Computed values

GGA-PBEsol gives Ta₆FeC₃S₆ [C2/m, no. 12] a mean distance from the Fe site to its 6 nearest neighbours of 2.270 Å.
r²SCAN gives FeTi2Te4 [C2/m] a mean distance from the Fe site to its 6 nearest neighbours of 2.616 Å.